First-principles data

With r²SCAN, we obtain for Mo_i in Si (ground-state structure at each charge state q) an algebraically smallest eigenvalue of Pij, the elastic dipole tensor, in the +1 charge state with EF at the valence-band edge (positive if the crystal expands) of 2.8 eV, a middle of the three eigenvalues of the elastic dipole P, charge state q = +1, Fermi level pinned at the VBM, P > 0 for expansion of 3.1 eV and a maximum principal elastic dipole, charge +1, EF − E_VBM = 0 (positive for expansion) of 3.1 eV. With PBEsol ΔSCF on r2SCAN+rVV10 geometries, we obtain for a C atom (bonded to H, O and 2 C) of intact adsorbed AlMe2(OiPr) on dried amorphous SiO2 surface with strained, exposed Si and a free OH density of 1.4 nm⁻² (adsorption density 0.69 nm⁻²) (remark: not checked against measurements; one small patch, and a learned potential made the glass; the surface is metastable, as it has a lower form; at best metastable, as a reacted form is lower) a C 1s BE shift from gas-phase DMAI (reference atom: C bonded to H, O and 2 C) of 0.79 eV. With GGA-PBEsol, we obtain for the polar Pca2₁ phase of ZrO2 with 3.12 cat.% Sc and 3.12 cat.% Nb (stress-free boundary conditions, one quasirandom Zr30ScNbO64 simulation cell, whole-cell polarization switching that swaps polar and spacer layers) (remark: not checked against measurements; another path to the same state is lower) a ferroelectric switching energy barrier of 100.1 meV per formula unit. Calculations on a water molecule taken up intact or as two OH groups by an amorphous oxide of indium, gallium and zinc in the atomic ratio 1:2:1 (at a site beside a void where it rests at charge 0 as two hydroxyls, with O bonded to Ga at 1.88 Å, Ga at 1.90 Å, and O bonded to Ga at 1.98 Å, Ga at 2.00 Å) with HSE (remark: a learned potential made the glass; not checked against measurements, and a related check on crystals missed; one site in one model) yield a reaction energy for dissociation of the molecule into two hydroxyls of -0.56 eV.